Simulation summary

Within DD-PBE0 on HSE06 geometries, the N_B–v_B complex in h-boron nitride (P63/mmc) (at the measured lattice, charge -2, spin 1/2, about C1 symmetry, nucleus: B with 3 N at 1.43 to 1.47 Å, 2.46 Å from the atom with the most spin) is found to have an isotropic component of the boron-11 hyperfine interaction of -2.00 MHz, a dipolar hyperfine coupling T of ¹¹B (A∥ = a_iso + 2T) of 0.67 MHz, a C_Q(¹¹B) of 3.49 MHz and a spin density integrated over the atom's Voronoi cell of 0.005 electrons.